First-principles data

LAK on r2SCAN geometries gives a Ga atom (bonded to 4 O; 3.92 Å from the defect) at an O vacancy holding one H (charge -1; as H on metal; the missing O was bonded to 2 In and 2 Zn; nearest metals In at 2.0 Å, Zn at 2.0 Å, In at 2.5 Å, Zn at 2.8 Å and Ga at 3.6 Å) in amorphous InGaZnO4 (remark: such values missed their lab check; a learned potential made the glass; it may ionize in a larger cell; metals trap two of the electrons, and in HSE06 such forms are almost never as stable as charge +1) a quadrupole coupling C_Q of ⁷¹Ga of 10.1 MHz.